Relaxed structures from a DFT study of these cases:
- rock-salt CaO with 8 Be for Ca in 16 formula units; one quasi-random cell, stress-free
- wurtzite CaO with 8 Be for Ca in 16 formula units; one quasi-random cell, stress-free
- wurtzite BeO; stress-free

They can include metastable forms, forms that only their symmetry keeps from distorting, and reference structures, such as a clean host or a free molecule. Many lattices were held, and may come from another functional. Learned potentials proposed many of the starting structures, and made any amorphous part.

A crystal, started in the rock salt structure (8 Be, 8 Ca and 16 O atoms), loosely relaxed in PBEsol with the lattice free:
32
Lattice="4.4798 4.6839 4.8595 4.6296 4.3624 -4.6865 -4.4684 4.351 -4.5366" pbc="T T T"
O -0.177 8.43 -7.728
O 2.036 6.629 -7.025
Ca -1.888 6.748 -5.029
Ca 2.132 6.836 -4.716
O 1.869 4.482 -4.342
O -2.459 4.632 -4.16
O 0.066 6.369 -4.197
O 2.487 8.976 -3.95
Be 0.535 4.976 -3.723
Be 1.71 10.271 -3.653
Be 2.785 3.591 -3.473
Be 5.252 11.781 -2.984
Be -1.722 5.112 -2.825
Be 3.014 8.293 -2.642
O -0.279 4.507 -2.44
Ca -0.16 2.243 -2.26
O 4.482 8.448 -2.298
O 2.361 6.979 -2.178
Ca 4.648 6.178 -2.051
O -2.22 6.402 -2.143
Ca 0.056 6.973 -1.939
Ca 6.534 8.85 -1.797
O 0.015 2.044 -0.028
Ca 2.549 7.148 0.034
Ca 0.15 4.616 0.182
O 2.456 4.56 0.242
O 4.685 6.118 0.295
O 0.385 6.802 0.293
Be 0.473 0.6 0.365
Be 3.809 4.908 0.873
O 6.64 6.969 2.009
O 4.086 4.722 2.379

A crystal, started in the rock salt structure (8 Be, 8 Ca and 16 O atoms), relaxed in PBEsol with the lattice free:
32
Lattice="4.5934 4.4783 4.434 4.8225 4.4243 -4.6084 -4.5878 4.4182 -4.3792" pbc="T T T"
Be 0.757 7.645 -7.672
O 2.185 7.619 -7.034
O 4.724 7.242 -4.551
Ca 2.206 7.345 -4.552
O 1.964 4.753 -4.33
O 0.019 7.37 -4.166
Ca 4.962 9.262 -3.75
O 2.769 9.226 -3.354
Be 1.697 10.3 -3.441
O -0.42 4.216 -3.331
Be 2.671 3.878 -3.227
Be -1.967 4.576 -3.168
O 4.153 4.048 -2.899
O 1.89 2.685 -2.595
O -2.24 6.024 -2.517
Ca 4.784 6.116 -2.512
Ca 0.301 6.148 -2.402
O 2.513 6.891 -2.209
Ca -0.28 2.346 -2.026
Be 3.013 8.439 -1.97
Ca 7.227 8.087 -1.776
O 4.688 8.402 -1.609
Be 0.794 8.369 -0.856
O 2.158 9.003 -0.485
Ca 2.481 2.502 -0.356
O 0.424 6.982 -0.091
Be 5.077 8.784 -0.143
Ca 2.803 6.658 -0.039
O 4.907 5.75 0.192
O 2.458 4.577 0.741
Be 4.185 4.379 0.79
O 4.439 4.44 2.457

A crystal, started in the rock salt structure (8 Be, 8 Ca and 16 O atoms), relaxed in r2SCAN+rVV10 with the lattice free:
32
Lattice="4.5936 4.4884 4.4383 4.8166 4.4102 -4.5822 -4.5876 4.4043 -4.3598" pbc="T T T"
Be 0.732 7.62 -7.618
O 2.159 7.598 -6.988
O 4.739 7.216 -4.519
Ca 2.212 7.317 -4.528
O 1.95 4.758 -4.294
O 0.017 7.354 -4.144
Ca 4.966 9.252 -3.718
Be 1.702 10.284 -3.429
O -0.434 4.197 -3.318
O 2.767 9.218 -3.328
Be 2.662 3.871 -3.208
Be -1.966 4.567 -3.124
O 4.133 4.033 -2.865
O 1.882 2.67 -2.611
O -2.228 6 -2.474
Ca 0.311 6.131 -2.37
Ca 4.787 6.095 -2.442
O 2.52 6.889 -2.178
Ca -0.282 2.315 -2.016
Be 3.006 8.436 -1.951
Ca 7.225 8.071 -1.731
O 4.684 8.406 -1.568
Be 0.785 8.377 -0.83
O 2.141 9.004 -0.466
Ca 2.472 2.496 -0.361
O 0.411 6.998 -0.062
Be 5.069 8.797 -0.113
Ca 2.807 6.679 -0.007
O 4.92 5.739 0.18
O 2.466 4.582 0.744
Be 4.192 4.372 0.779
O 4.445 4.438 2.454

A crystal, started in the rock salt structure (8 Be, 8 Ca and 16 O atoms), relaxed in LDA with the lattice free:
32
Lattice="4.5443 4.4282 4.3761 4.7567 4.3611 -4.5195 -4.5423 4.3592 -4.3087" pbc="T T T"
Be 0.723 7.527 -7.505
O 2.146 7.509 -6.885
O 4.686 7.119 -4.453
Ca 2.185 7.211 -4.462
O 1.934 4.726 -4.248
O 0.008 7.258 -4.11
Ca 4.897 9.133 -3.685
Be 1.669 10.166 -3.403
O -0.422 4.158 -3.261
O 2.727 9.099 -3.302
Be 2.626 3.845 -3.158
Be -1.951 4.518 -3.098
O 4.09 3.997 -2.818
O 1.852 2.643 -2.571
O -2.212 5.953 -2.452
Ca 4.735 6.03 -2.405
Ca 0.281 6.078 -2.339
O 2.477 6.802 -2.152
Ca -0.287 2.296 -1.995
Be 2.972 8.338 -1.923
Ca 7.13 7.99 -1.72
O 4.631 8.306 -1.567
Be 0.774 8.271 -0.819
O 2.13 8.896 -0.453
Ca 2.433 2.466 -0.352
O 0.41 6.899 -0.063
Be 5.012 8.706 -0.119
Ca 2.768 6.59 -0.011
O 4.847 5.676 0.16
O 2.431 4.52 0.729
Be 4.135 4.317 0.759
O 4.397 4.377 2.41

A crystal, started in the rock salt structure (8 Be, 8 Ca and 16 O atoms), loosely relaxed in PBEsol with the lattice free:
32
Lattice="4.7799 4.6076 4.8141 4.7793 4.2922 -4.4968 -4.6209 4.1332 -4.497" pbc="T T T"
O 2.507 10.361 -6.189
Be -0.553 7.322 -6.017
Be 1.862 9.839 -4.832
Ca 2.538 6.807 -4.649
O 0.062 7.133 -4.628
O 2.135 4.496 -4.225
O -2.753 4.183 -4.12
O 2.57 8.994 -3.745
Be 5.468 12.359 -3.62
Ca 4.801 9.141 -3.423
O -0.26 4.247 -3.295
Be 2.882 3.813 -3.102
Be -1.736 3.823 -3.004
O 4.403 4.123 -2.754
Be 1.842 8.258 -2.576
Ca 0.367 2.18 -2.264
O -1.888 2.415 -2.339
Ca 4.758 6.35 -2.255
O 0.319 8.539 -2.301
O 2.429 6.858 -2.227
Ca 0.219 6.162 -2.089
O 2.587 2.778 -1.969
Ca 7.464 8.586 -1.543
O 5.145 8.597 -1.297
O 4.914 5.813 -0.067
Ca 2.72 6.615 0.047
O 0.094 2.73 0.05
O 0.394 6.774 0.104
Ca 2.339 2.27 0.241
Be 5.373 8.877 0.199
Be 4.298 4.455 0.648
O 2.636 4.491 0.749

A crystal, started in the rock salt structure (8 Be, 8 Ca and 16 O atoms), loosely relaxed in PBEsol with the lattice free:
32
Lattice="4.6149 4.5743 4.6899 4.5049 4.5475 -4.5538 -4.5884 4.5211 -4.6633" pbc="T T T"
O 0.366 8.6 -7.104
Be 1.81 8.334 -6.501
Be -0.521 7.575 -6.275
Be 1.632 10.485 -5.36
O 2.278 9.088 -5.206
O -0.129 6.588 -5.103
O 4.534 7.123 -4.488
Ca 2.237 6.88 -4.445
Ca 4.485 9.346 -4.35
O 2.826 4.676 -4.069
Be 4.089 12.802 -3.776
Be 1.998 4.231 -2.808
O 0.24 9.088 -2.555
O -1.999 2.441 -2.253
O 0.613 4.606 -2.304
Ca -0.106 6.648 -2.279
Ca 4.336 6.691 -2.299
Ca 0.275 2.373 -2.175
O 2.136 7.266 -2.222
O 2.622 2.95 -2.119
O 4.662 9.014 -2.122
O 6.661 6.8 -1.965
Be 1.624 8.696 -1.88
Ca 6.832 9.105 -1.734
Be 3.872 9.792 -1.1
O 2.397 9.402 -0.71
O 0.104 7.083 -0.073
O 4.813 6.253 -0.003
Ca 2.208 2.4 0.228
Ca 2.351 7.063 0.175
O 2.675 4.688 0.525
Be 4.179 5.004 0.735

A crystal, started in the rock salt structure (8 Be, 8 Ca and 16 O atoms), loosely relaxed in PBEsol with the lattice free:
32
Lattice="5.0601 4.7536 4.6009 4.9453 4.7741 -4.5012 -4.4363 4.1525 -4.6229" pbc="T T T"
O 0.162 8.464 -6.921
O 2.55 6.8 -6.559
Be 1.43 7.781 -5.92
Ca -1.66 6.396 -5.26
O 2.236 8.99 -5.084
O 0.625 6.978 -4.661
O 5.098 7.118 -4.434
O -1.426 4.355 -4.32
Ca 2.913 6.505 -4.226
Be -0.012 8.296 -4.179
Ca 4.534 9.443 -4.192
Be 1.706 9.833 -3.879
Be 4.74 12.571 -3.687
Be -1.003 5.054 -2.967
O 2.759 10.783 -2.975
O -1.562 6.505 -2.806
Ca 5.626 6.584 -2.311
Ca -0.134 2.402 -2.077
O 0.135 4.599 -2.062
Ca 0.692 6.775 -2.097
Ca 7.382 9.3 -2.126
O 3 6.476 -1.986
O 5.221 8.931 -2.011
Be 3.397 5.067 -1.566
Be 4.803 8.577 -0.606
O 3.034 4.596 -0.128
O 5.488 7.296 0.04
O 0.597 6.739 0.099
O 7.828 8.939 0.242
Ca 2.747 6.983 0.297
Be 6.879 7.787 0.645
O 4.967 4.951 1.645

A crystal, started in the rock salt structure (8 Be, 8 Ca and 16 O atoms), loosely relaxed in PBEsol with the lattice free:
32
Lattice="4.6192 4.4999 4.8308 4.3813 4.7079 -4.8015 -4.3974 4.4811 -5.0388" pbc="T T T"
O 2.314 10.354 -7.102
Be -0.823 7.739 -6.84
Be 1.862 10.473 -5.565
O -0.086 7.677 -5.446
O 4.476 11.821 -5.053
Ca -2.018 6.34 -4.914
Ca 2.174 7.375 -4.893
O 1.938 4.694 -4.786
O -1.073 4.476 -4.525
O 2.506 9.564 -4.478
Be 3.259 9.809 -3.109
Be 1.969 5.083 -3.04
Be -1.295 4.282 -2.912
O 3.464 4.416 -2.81
O 4.462 8.917 -2.839
O 0.528 4.345 -2.655
O 2.109 6.63 -2.674
Ca 4.391 6.644 -2.598
O -1.808 2.8 -2.497
Ca -0.057 6.862 -2.378
Ca 6.374 9.826 -2.298
O 2.844 11.019 -2.256
Ca 0.334 4.444 -0.343
O 5.034 6.89 -0.155
O 0.18 2.168 -0.126
Ca 2.377 7.116 -0.108
O 2.37 4.906 0.165
Be 5.071 8.443 0.339
Be 3.738 4.332 0.508
Be 7.942 8.41 0.53
O 4.073 4.409 2.004
Ca 4.996 6.422 2.327

A crystal, started in the rock salt structure (8 Be, 8 Ca and 16 O atoms), loosely relaxed in PBEsol with the lattice free:
32
Lattice="4.6591 4.5851 4.5276 4.5407 4.5186 -4.3426 -4.8 4.6595 -4.4623" pbc="T T T"
Be -0.593 8.296 -7.732
O 0.502 9.141 -6.779
Be 0.755 8.38 -5.354
O -0.083 7.092 -5.028
O -1.863 4.742 -4.195
O 4.444 7.079 -4.188
O 1.706 8.891 -4.247
Ca 2.398 6.307 -4.143
Ca 3.956 9.346 -4.012
O 2.833 4.084 -3.868
O 4.575 11.449 -3.372
Be -2.641 5.282 -2.969
Be 1.076 9.702 -3.039
O -2.399 6.764 -2.596
Ca -0.092 6.99 -2.619
O -0.163 9.226 -2.299
Ca -0.296 2.611 -2.087
Ca 4.641 6.705 -1.974
O 0.196 4.862 -1.857
O 2.217 6.58 -1.932
Be 5.071 10.887 -1.879
O 6.74 11.125 -1.863
O 4.684 9.298 -1.771
Be 1.63 5.208 -1.407
Ca 2.367 2.404 -0.513
Be 4.16 8.962 -0.345
O 2.174 4.697 -0.065
O 4.89 7.66 0.176
Ca 2.115 7.138 0.266
Be 6.375 7.596 0.787
O 6.474 6.45 1.836
Ca 2.46 4.386 2.14

A crystal, started in the rock salt structure (8 Be, 8 Ca and 16 O atoms), loosely relaxed in PBEsol with the lattice free:
32
Lattice="4.9494 4.768 4.7057 4.7029 4.7928 -4.483 -4.5422 4.3852 -4.7298" pbc="T T T"
O -0.312 8.506 -6.941
O 2.155 6.923 -6.738
Be 0.787 7.494 -6.267
Ca -2.008 6.819 -5.224
O 0.425 7.242 -4.738
O -1.607 4.632 -4.55
Ca 2.703 6.56 -4.35
O 2.34 8.996 -4.303
Ca 4.608 9.529 -4.297
Be 0.836 8.597 -4.17
Be 4.217 12.778 -3.722
Be 1.873 9.939 -3.181
Be -1.263 5.239 -3.144
O -1.837 6.667 -2.871
Ca 5.187 6.808 -2.32
Ca -0.285 2.583 -2.25
O -0.161 4.766 -2.198
O 2.81 6.459 -2.085
Ca 0.41 6.906 -2.142
O 5.015 9.129 -2.077
Be 3.057 5.038 -1.503
Be 4.566 8.869 -0.651
O 0.171 2.402 -0.068
O 2.463 4.731 -0.12
O 0.403 6.999 0.034
O 5.14 7.537 0.006
Ca 2.567 7.158 0.159
O 7.526 9.007 0.208
Be 6.539 7.876 0.605
O 4.954 4.942 1.89
O 6.905 6.969 1.872
Ca 2.546 4.555 2.203

A crystal, started in the rock salt structure (8 Be, 8 Ca and 16 O atoms), loosely relaxed in PBEsol with the lattice free:
32
Lattice="4.5053 4.5485 4.5662 4.5769 4.4494 -4.5392 -4.6123 4.5569 -4.4684" pbc="T T T"
O 0.2 8.824 -7.615
Be 1.738 9.122 -7.124
O -0.136 6.269 -4.656
Ca 1.945 7.064 -4.671
O 4.515 6.662 -4.491
O 2.618 4.852 -4.328
Be 4.116 5.21 -4.204
Ca 4.649 8.998 -4.037
Be 1.724 10.449 -3.838
O 2.352 9.088 -3.747
Be 3.91 12.01 -3.501
Be 1.986 4.064 -3.113
O -2.465 6.182 -2.418
O -2.04 3.38 -2.317
Ca -0.011 6.202 -2.33
Be 1.777 8.577 -2.255
O 0.047 8.807 -2.312
Ca -0.089 2.422 -2.202
O 2.131 6.988 -2.21
O 1.002 4.262 -1.97
Ca 4.348 6.485 -1.981
O 4.854 8.65 -1.81
Ca 7.02 8.231 -1.701
O 2.388 9.292 -0.897
Be 3.948 9.561 -0.942
Ca 2.356 2.376 -0.261
O -0.066 6.698 -0.041
Ca 2.073 7.159 0.069
O 4.779 6.067 0.237
O 2.501 4.63 0.665
Be 4.013 4.819 0.865
O 7.023 7.115 1.398

A crystal, started in the rock salt structure (8 Be, 8 Ca and 16 O atoms), relaxed in PBEsol with the lattice free:
32
Lattice="4.6264 4.4343 4.4765 4.6325 4.5005 -4.5486 -4.6262 4.5005 -4.5422" pbc="T T T"
O 2.01 7.817 -6.877
Be 0.514 7.978 -6.414
O 0.02 7.614 -4.995
Ca 2.313 7.306 -4.485
O 2.001 4.905 -4.295
Be 1.654 10.446 -3.706
O -0.526 4.276 -3.57
Ca 4.741 9.388 -3.616
Be -2.068 4.663 -3.301
O 2.521 9.265 -3.323
Be 2.677 3.984 -3.249
O 4.231 4.166 -2.984
O -2.198 6.172 -2.76
O 1.888 2.785 -2.691
Ca 0.195 6.205 -2.494
Ca 4.728 6.384 -2.477
O 0.13 8.659 -2.465
O 2.319 6.944 -2.256
Ca -0.303 2.453 -2.234
Be 1.731 8.508 -2.091
Ca 7.292 8.213 -1.801
O 5.061 8.413 -1.663
Ca 2.333 2.484 -0.398
O 0.132 6.744 -0.317
O 1.714 8.934 -0.332
Be 5.172 8.792 -0.207
O -0.023 2.854 -0.098
Ca 2.659 6.74 -0.148
O 4.909 5.876 0.045
Be 0.434 8.156 0.175
Be 4.241 4.433 0.532
O 2.57 4.604 0.627

A crystal, started in the wurtzite structure (8 Be, 8 Ca and 16 O atoms), loosely relaxed in PBEsol with the lattice free:
32
Lattice="6.7691 0.5971 -0.2021 0.3577 5.5226 4.8535 -0.6781 -5.5484 4.8819" pbc="T T T"
O 0.732 -0.258 1.081
Be 5.938 -1.763 2.048
Ca 2.726 -0.858 1.977
O 3.398 1.305 2.01
Ca 5.652 1.037 2.352
Ca 1.728 2.17 3.176
O 6.329 -1.108 3.427
Ca 4.785 4.076 3.565
O 0.495 4.015 3.827
O 4.825 -4.301 4.21
O 2.493 -1.23 4.24
O 4.875 1.775 4.548
Be 1.85 4.673 4.523
Be 0.932 -0.952 4.622
O 0.671 0.696 4.57
Ca 2.895 -3.487 4.775
Ca 4.531 -0.571 4.765
O 2.884 3.428 4.752
Ca -0.135 -3.72 4.9
Be 6.575 5.433 4.857
Be 6.263 1.803 5.219
Be 3.835 2.468 5.488
O 5.528 4.559 5.797
O 0.689 -1.48 6.145
O 5.537 -2.493 6.626
Ca 1.816 0.586 6.688
O 6.45 2.193 6.739
O 4.806 -0.062 6.798
Be 6.161 -1.002 6.907
O 3.664 2.253 6.995
Be 4.981 1.368 7.449
O 1.974 0.378 8.817

A crystal, started in the wurtzite structure (8 Be, 8 Ca and 16 O atoms), loosely relaxed in PBEsol with the lattice free:
32
Lattice="6.9945 -0.1758 0.0209 -0.1448 5.6419 5.6381 0.1603 -4.8547 4.5423" pbc="T T T"
O 0.657 -0.434 1.378
Be 6.618 -1.521 2.112
O 3.198 0.612 2.884
Ca 3.434 -1.581 3.135
O 5.666 -0.92 3.152
Ca 1.068 0.635 3.341
Ca 5.13 1.344 3.536
O 1.413 -1.416 4.388
Ca 0.415 -3.429 4.698
O 0.301 3.83 4.789
O 6.815 1.092 5.149
O 4.917 3.122 5.064
Ca 3.775 -4.073 5.283
O 3.812 -1.797 5.45
Ca 5.993 -0.982 5.454
Be 2.338 -1.292 5.633
Be 6.423 2.515 5.628
Be 1.344 4.647 5.76
Be 3.876 2.84 6.188
O 2.641 3.75 6.247
O 6.914 -2.643 6.826
O 1.809 -0.642 6.956
Ca 1.44 1.57 7.044
O 3.971 1.693 7.215
O 6.488 2.595 7.315
O 6.07 -0.168 7.55
Be 0.442 -1.158 7.628
Be 5.476 1.412 7.823
Ca 3.514 -0.34 8.331
Be 6.022 -0.402 9.136
O 2.034 1.122 9.386
O 5.377 1.056 9.506

A crystal, started in the wurtzite structure (8 Be, 8 Ca and 16 O atoms), loosely relaxed in PBEsol with the lattice free:
32
Lattice="6.6569 -0.4673 -0.1465 -0.4968 5.7717 4.363 0.3142 -6.278 5.0772" pbc="T T T"
O 4.631 -0.135 0.257
Ca 3.318 -2.934 2.179
Be 0.151 -2.062 2.216
O 2.756 1.851 2.324
O 5.432 -1.617 2.362
Ca 0.919 0.631 2.378
Ca 4.595 0.669 2.508
O 1.561 -1.493 2.798
Be 2.474 2.269 3.823
Be 0.468 4.751 3.991
Be 1.872 -1.989 4.236
Ca 6.45 -5.054 4.434
O 3.276 -2.572 4.52
O 3.507 3.178 4.493
O 5.256 0.585 4.617
O 1.285 1.621 4.635
Ca 5.308 -1.651 4.661
O 6.211 3.351 4.725
Be -0.221 2.141 5.035
O 1.494 -5.817 5.106
Ca 3.363 -4.747 5.081
Be 4.655 4.147 5.066
O 0.723 -2.017 5.254
Be 4.96 0.525 6.268
Ca 1.134 0.042 6.464
O 6.238 1.636 6.649
O 6.473 -4.408 6.653
Be 0.658 -2.685 6.694
O 5.589 -0.892 6.794
O 3.455 0.697 7.059
O 1.476 -1.918 7.749
Ca 3.756 -1.715 7.738

A crystal, started in the wurtzite structure (8 Be, 8 Ca and 16 O atoms), loosely relaxed in PBEsol with the lattice free:
32
Lattice="6.7119 -0.5159 -0.3501 -0.664 5.8641 4.4859 0.2348 -6.2493 5.0313" pbc="T T T"
O 4.757 -0.142 0.063
Ca 3.358 -2.785 2.151
Be 0.103 -2.056 2.175
O 5.455 -1.672 2.178
Ca 5.069 0.601 2.254
O 3.221 1.851 2.329
Ca 1.269 0.744 2.447
O 1.523 -1.527 2.721
Be 3.536 2.002 3.857
Ca 6.54 -5.144 4.144
Be 0.344 4.788 4.085
Be 1.821 -1.916 4.204
O 0.2 1.085 4.447
O 3.239 -2.508 4.479
Ca 5.279 -1.427 4.495
O 4.401 0.894 4.545
O 3.301 3.318 4.546
O 6.023 3.362 4.562
Be 5.977 1.645 4.778
Ca 3.401 -4.74 4.938
Be 4.533 4.236 5.019
O 1.54 -5.867 5.088
O 0.656 -1.841 5.215
Be 4.513 0.64 6.224
Ca 0.872 0.182 6.46
O 5.952 1.68 6.463
O 0.039 -3.96 6.617
Be 0.623 -2.586 6.598
O 5.252 -0.756 6.601
O 3.114 0.873 7.064
Ca 3.486 -1.72 7.648
O 1.217 -1.768 7.739

A crystal, started in the wurtzite structure (8 Be, 8 Ca and 16 O atoms), loosely relaxed in PBEsol with the lattice free:
32
Lattice="6.8243 0.6282 -0.1729 0.41 5.5917 5.0126 -0.6856 -5.4808 4.8931" pbc="T T T"
O 0.735 -0.312 1.058
Ca 2.797 -0.856 1.949
Be 5.763 -1.747 2.01
O 3.571 1.243 2.225
Ca 5.876 1.007 2.401
Ca 1.862 2.286 3.242
O 5.884 -1.113 3.415
Ca 5.04 4.106 3.563
O 0.62 4.124 3.89
O 4.86 -4.237 4.142
O 2.549 -1.317 4.202
O 5.13 1.977 4.585
Be 1.942 4.806 4.642
Ca 4.392 -0.212 4.723
O 0.919 0.763 4.764
O 3.058 3.598 4.758
Ca -0.226 -3.554 4.87
Be 1.327 -0.768 4.949
Ca 2.99 -3.459 4.969
Be 6.694 5.516 4.959
Be 6.469 1.895 5.337
Be 4.046 2.672 5.499
O 5.594 4.639 5.817
O 0.939 -1.403 6.306
O 5.817 -2.411 6.797
O 5.025 0.054 6.793
O 6.557 2.322 6.851
Be 6.368 -0.855 6.973
Ca 1.902 0.981 6.981
O 3.802 2.348 6.98
Be 5.116 1.478 7.526
O 1.971 0.707 9.077

A crystal, started in the wurtzite structure (8 Be, 8 Ca and 16 O atoms), loosely relaxed in PBEsol with the lattice free:
32
Lattice="6.4314 -0.2582 0.4004 0.0206 6.2215 5.1333 0.4675 -5.7382 4.4531" pbc="T T T"
O 1.608 -1.262 1.879
O 3.673 1.044 2.059
Ca 3.889 -1.47 2.451
O 0.562 2.416 2.452
Be 0.325 -1.689 2.757
Ca 1.609 0.622 3.185
Ca 2.608 3.494 3.167
O 5.822 -0.537 3.353
Ca 4.908 1.509 3.804
O 0.691 -2.158 4.292
Ca 3.425 -4.196 4.488
O 0.534 4.041 4.605
O 2.725 1.836 4.768
O 3.386 -1.916 4.933
Be 1.864 -1.726 5.227
Ca 6.416 -4.501 5.418
O 3.768 4.225 5.374
Ca 5.484 -1.015 5.536
Be 1.251 5.178 5.518
Be 3.308 2.795 5.8
O 5.786 1.329 5.927
Be 6.282 2.839 6.013
O 1.482 -0.841 6.487
Ca 1.387 1.25 7.084
O 3.48 2.32 7.284
Be 0.566 -1.831 7.386
Be 5.028 1.763 7.393
O 5.975 3.12 7.509
O 5.4 -1.836 7.626
O 5.269 0.756 8.643
Be 5.114 -0.792 8.791
O 1.673 0.834 9.311

A crystal, started in the wurtzite structure (8 Be, 8 Ca and 16 O atoms), loosely relaxed in PBEsol with the lattice free:
32
Lattice="6.9654 -0.4599 0.2115 -0.2701 5.3718 4.8088 0.5321 -5.6622 5.2246" pbc="T T T"
O 1.381 0.35 0.604
O 1.441 -1.838 2.026
Ca 5.007 0.151 2.409
O 6.628 1.903 2.621
O 3.281 1.5 2.673
Ca 1.426 0.272 3.017
O 5.958 -1.615 3.12
Be 0.312 -2.076 3.179
Be 6.151 1.927 4.086
Be 3.554 1.542 4.303
Be 5.042 4.025 4.47
O 0.829 -1.555 4.637
O 5.239 0.841 4.646
O 3.81 3.071 4.82
O 6.487 3.231 4.849
O 2.478 0.567 5.032
Ca 5.548 -1.218 5.343
O 5.713 -5.448 5.372
Ca 3.754 -4.229 5.443
Ca 0.594 -3.661 5.39
Be 2.129 -1.035 5.528
O 3.452 -2.03 5.62
Be 0.679 4.259 5.562
Ca 5.006 2.104 6.621
Ca 1.828 1.292 7.02
O 1.49 -0.94 7.112
Be 7.21 -2.076 7.877
Ca 3.435 -1.82 7.916
O 5.772 -1.366 7.98
O 3.956 0.683 8.03
O 6.653 1.232 8.152
Be 5.47 0.208 8.491

A crystal, started in the wurtzite structure (8 Be, 8 Ca and 16 O atoms), loosely relaxed in PBEsol with the lattice free:
32
Lattice="7.4089 -0.0169 0.2799 0.1582 5.1652 5.6944 0.1819 -4.5671 4.8475" pbc="T T T"
O 1.383 -1.407 1.672
O 4.453 1.628 2.097
Ca 4.409 -0.758 2.41
O 1.03 1.747 2.832
O 6.533 -0.494 2.947
Ca 6.2 1.859 3.542
Ca 3.15 2.68 3.65
Ca 1.115 -0.338 3.671
O 5.566 -3.822 4.338
O 3.403 -0.824 4.464
Ca 3.618 -3.063 4.843
Be 5.335 4.316 5.175
Ca 7.356 -3.84 5.619
O 0.215 -1.505 5.561
Be 2.902 0.043 5.63
O 5.348 1.406 5.556
O 2.683 1.551 5.606
O 3.864 3.82 5.892
Ca 5.528 -0.817 6.09
O 6.54 3.698 6.144
Be 2.316 4.204 6.082
Be 4.017 2.175 6.299
Be 6.31 2.213 6.42
Be 1.241 -1.629 6.705
O 2.398 -0.621 6.926
Be 7.317 3.529 7.678
Ca 1.849 1.424 7.795
O 6.986 1.871 7.756
O 4.237 2.038 7.905
O 5.504 -0.525 8.382
Be 5.599 1.224 8.456
O 2.014 0.789 10.014

A crystal, started in the wurtzite structure (8 Be, 8 Ca and 16 O atoms), relaxed in PBEsol with the lattice free:
32
Lattice="7.0394 -0.4287 0.2493 -0.2238 5.4518 4.769 0.5296 -5.6865 5.0988" pbc="T T T"
O 1.509 0.354 0.611
O 1.452 -1.82 2.058
Ca 5.024 0.201 2.597
O 3.3 1.646 2.843
O 6.709 1.859 2.755
Ca 1.425 0.366 3.006
Be 0.364 -2.072 3.227
O 6.137 -1.497 3.278
Be 3.995 1.974 4.187
Be 6.613 1.707 4.407
Be 5.18 4.177 4.554
O 0.986 -1.751 4.684
O 5.097 1.032 4.75
O 6.65 3.368 4.818
O 0.597 1.189 4.887
O 3.891 3.305 4.943
O 5.71 -5.418 5.4
Ca 3.819 -4.058 5.403
Ca 0.527 -3.818 5.376
Ca 6.007 -0.909 5.536
Be 0.782 4.347 5.534
O 3.559 -1.844 5.707
Be 2.062 -1.463 5.743
Ca 5.103 2.31 6.715
Ca 1.624 1.368 6.794
O 1.464 -0.984 7.136
Ca 3.499 -1.55 7.974
O 5.861 -1.269 7.99
O 4.039 0.804 7.985
Be 7.284 -2.151 8.096
O 6.715 1.354 8.157
Be 5.54 0.315 8.47

A crystal, started in the wurtzite structure (8 Be, 8 Ca and 16 O atoms), loosely relaxed in r2SCAN+rVV10 with the lattice free:
32
Lattice="6.9835 -0.4564 0.2646 -0.233 5.4571 4.7754 0.5589 -5.6863 5.0996" pbc="T T T"
O 1.517 0.334 0.586
O 1.465 -1.818 2.051
Ca 4.921 0.131 2.614
O 6.65 1.834 2.775
O 3.257 1.661 2.853
Ca 1.383 0.367 3.008
Be 0.398 -2.076 3.233
O 6.118 -1.524 3.296
Be 3.946 1.96 4.2
Be 6.556 1.681 4.415
Be 5.12 4.155 4.581
O 1.024 -1.747 4.677
O 5.032 1.006 4.749
O 6.588 3.341 4.846
O 0.586 1.213 4.9
O 3.843 3.274 4.976
O 5.687 -5.452 5.416
Ca 3.836 -4.037 5.414
Ca 0.561 -3.821 5.386
Be 0.786 4.342 5.534
Ca 5.949 -0.933 5.572
O 3.571 -1.813 5.722
Be 2.078 -1.448 5.741
Ca 5.116 2.281 6.711
Ca 1.676 1.379 6.797
O 1.455 -0.979 7.121
Ca 3.456 -1.553 8.025
O 5.824 -1.296 8.023
O 4.025 0.794 7.996
Be 7.238 -2.173 8.102
O 6.691 1.326 8.19
Be 5.519 0.294 8.488

A crystal, started in the wurtzite structure (8 Be, 8 Ca and 16 O atoms), loosely relaxed in LDA with the lattice free:
32
Lattice="6.9024 -0.4305 0.2524 -0.2207 5.3897 4.7166 0.5293 -5.6188 5.0398" pbc="T T T"
O 1.491 0.345 0.587
O 1.461 -1.803 2.03
Ca 4.886 0.175 2.571
O 6.575 1.814 2.732
O 3.211 1.649 2.802
Ca 1.365 0.36 2.963
Be 0.384 -2.054 3.186
O 6.044 -1.474 3.235
Be 3.885 1.944 4.15
Be 6.479 1.67 4.366
Be 5.07 4.124 4.518
O 0.997 -1.727 4.621
O 4.977 1.005 4.698
O 0.591 1.173 4.849
O 6.518 3.313 4.772
O 3.793 3.261 4.909
O 5.595 -5.356 5.343
Ca 3.759 -3.985 5.346
Ca 0.528 -3.766 5.319
Ca 5.88 -0.911 5.49
Be 0.793 4.284 5.462
O 3.544 -1.785 5.649
Be 2.054 -1.423 5.67
Ca 5.024 2.279 6.635
Ca 1.642 1.348 6.73
O 1.437 -0.973 7.046
Ca 3.423 -1.531 7.908
O 5.742 -1.263 7.912
O 3.948 0.802 7.892
Be 7.142 -2.14 8.01
O 6.6 1.332 8.072
Be 5.434 0.308 8.377
